compound & space group & system & theory & result \\
\hline
h-boron nitride & - & Ir on the B site (Ir$_{\mathrm{B}}$) & DD-RSH-CAM & distance from the Ir atom to its nearest neighbour, N (charge -1) 1.97 Å; displacement of the Ir atom from the lattice site (charge -1) 1.29 Å; distance from the Ir atom to its nearest neighbour, N (charge -2) 1.97 Å; displacement of the Ir atom from the lattice site (charge -2) 1.00 Å; distance from the Ir atom to its nearest neighbour, N (charge -3) 2.05 Å; displacement of the Ir atom from the lattice site (charge -3) 1.03 Å \\
α-silicon nitride & P31c, trigonal & Ir on the Si site (Ir$_{\mathrm{Si}}$), Wyckoff 6c, CN = 4 (N), d$_{avg}$ = 1.74 Å & r2SCAN meta-GGA & distance from the Ir atom to its nearest neighbour, N (charge -5) 2.02 Å; displacement of the Ir atom from the lattice site (charge -5) 0.89 Å \\
ordered In$_{0.125}$Al$_{0.875}$N & Cm, monoclinic & Ir on the Al site (Ir$_{\mathrm{Al}}$), alloy with ordered site occupancy, 4b crystallographic site with 4 adjacent nitrogen atoms, 1.90 Å away on average & DD-RSH-CAM & distance from the Ir atom to its nearest neighbour, N (charge +2) 1.91 Å; displacement of the Ir atom from the lattice site (charge +2) 0.12 Å; distance from the Ir atom to its nearest neighbour, N (charge +1) 1.97 Å; displacement of the Ir atom from the lattice site (charge +1) 0.09 Å; distance from the Ir atom to its nearest neighbour, N (charge 0) 2.01 Å; displacement of the Ir atom from the lattice site (charge 0) 0.06 Å \\